[r2SCAN] β-silver tetraiodocadmate (I-42m): lowest zone-center optical phonon frequency (negative if imaginary) = 29.81 cm-1, average electronic part of the relative permittivity = 4.304, direction-averaged n(0) = 2.075, optical anisotropy Δn (ne − no) = 0.012
[PBEsol] Ba2SrO3 (P-3m1): lowest zone-center optical phonon frequency (negative if imaginary) = 56.87 cm-1, average electronic part of the relative permittivity = 4.186, average linear CTE at 300 K = 14.11 ppm/K, α⊥c(300 K) = 14.01 ppm/K, linear thermal expansion coefficient parallel to the c axis at 300 K = 14.30 ppm/K, Grüneisen parameter at 300 K = 1.743
[PET-OMat-S (machine-learned potential)] InAl2PAs2 (Immm), same cell size and shape as GaAl2PAs2: lowest zone-center optical phonon frequency (negative if imaginary) = 83.23 cm-1
[LDA] trigonal barium silicide (P-3m1), (10-10)-plane biaxial strain: +1.5%: lowest zone-center optical phonon frequency (negative if imaginary) = 139.5 cm-1
[PBEsol] Li2PbGeS4 (I-42m), under uniaxial strain of -2.4% in the [001] direction: lowest zone-center optical phonon frequency (negative if imaginary) = 46.04 cm-1, average electronic part of the relative permittivity = 7.938, direction-averaged n(0) = 2.817, optical anisotropy Δn (ne − no) = 0.082
[PET-OMat-S (machine-learned potential)] La3Sb2Se (P-3m1): lowest zone-center optical phonon frequency (negative if imaginary) = 66.80 cm-1
[PBEsol] thallium(I) hexafluoroarsenate (R-3m), same cell size and shape as TlSbF6: lowest zone-center optical phonon frequency (negative if imaginary) = 10.33 cm-1, average electronic part of the relative permittivity = 2.284, direction-averaged n(0) = 1.511, optical anisotropy Δn (ne − no) = 0.031
[PET-OMAD-S+D3(BJ) (machine-learned potential)] KMgAgTe2 (I-4m2): lowest zone-center optical phonon frequency (negative if imaginary) = 55.48 cm-1, average κL at 300 K = 0.777 W/(m·K), κ_lat ⊥ c at 300 K = 0.868 W/(m·K), c-axis phonon thermal conductivity κph at T = 300 K = 0.593 W/(m·K), Tr(κL)/3 at 300 K with zero isotopic mass variance = 0.791 W/(m·K)
[SevenNet-0 (machine-learned potential)] CaAg2GeS4 (I222): lowest zone-center optical phonon frequency (negative if imaginary) = 47.77 cm-1
[PET-OMat-S (machine-learned potential)] Ge3SSe2 (C2/m): lowest zone-center optical phonon frequency (negative if imaginary) = -122.2 cm-1
[PBEsol] ordered Sn0.25Ge0.125Si0.625 (P3m1), (0001)-plane biaxial strain: +0.8%: lowest zone-center optical phonon frequency (negative if imaginary) = 44.98 cm-1
[PBEsol] MoNiAl2 (P4mm): lowest zone-center optical phonon frequency (negative if imaginary) = 123.0 cm-1
[HSE06+D3(BJ)] VNIBr3 (P-1): lowest zone-center optical phonon frequency (negative if imaginary) = 38.74 cm-1
[PBEsol] Ti6AgTe2 (P-62m): lowest zone-center optical phonon frequency (negative if imaginary) = 79.34 cm-1, basal-plane resistivity due to electron-phonon scattering at 300 K = 311.1 μΩ cm, ρc (phonon-limited, 300 K) = 30.18 μΩ cm, e-ph coupling constant = 0.334, electronic mean free path at T = 300 K = 3.372 nm
[PBEsol] LiNbO3-type ZnSnO3 (R3c), +2% biaxial strain in the (11-20) plane: lowest zone-center optical phonon frequency (negative if imaginary) = 99.94 cm-1
[HSE06] VIr2Zn (P4/mmm), (001)-plane biaxial strain: +2%: lowest zone-center optical phonon frequency (negative if imaginary) = 69.98 cm-1